Within r2SCAN, a (411)-oriented CaHg8 surface in I4/mmm is found to have a work function of 3.79 eV. Within r2SCAN, a (0001)-oriented V3Ru4Si surface in R-3m is found to have a work function of 4.94 eV. Within r2SCAN, the (10-13) surface of ZrCuGa in P63/mmc is found to have a work function of 3.77 eV. Within r2SCAN, the (110) surface of Mn3Pd7 in C2/m is found to have a work function of 4.62 eV.